As1 In1 [F-43m], uniaxial tension along [111] superimposed on a constant hydrostatic pressure of 4 GPa, other stress components relaxed, stress and strain relative to the hydrostatic state
functional: DFT-r2SCAN
bond distance r_In–As (bond with the largest elongation, ε_tensile = 23.8%): 3.139 angstrom
bond distance r_In–As (bond with the largest elongation, ε_tensile = 25%): 3.214 angstrom